Simulation summary

| formula | space group | case | functional | result |
|---|---|---|---|---|
| VNi₆In | P4/mmm, tetragonal | neutral interstitial nitrogen atom (Nᵢ), relative to the pure elements, supercell of 32 atoms | r2SCAN | formation enthalpy 0.4 eV |
| AgIn5 | Cmmm | (010) surface, 13.1 Å film | PBEsol | workfunction 4.2 eV |
| Cu₃SbSe₄ | Pmn2₁, orthorhombic | bismuth at the selenium position (Bi_Se) (site 1 of 3), substitution level 1/16 | r2SCAN | average DOS within approximately ±0.4 eV of the Fermi level 0.417 states/eV per atom |
| Cd₅HgTe₆ | P1, triclinic | neutral missing tellurium atom (v_Te) (site 1 of 6), relative to the pure elements, supercell of 24 atoms | PBEsol | formation enthalpy 2.5 eV |